crystal  symmetry  system  theory  surface energy [J/m²]
Sc₃ZrN₄  Cmmm  (201) facet  DFT (r2SCAN)  1.44
GaAlF₆  R32  (101̄0) facet  DFT (r2SCAN)  0.97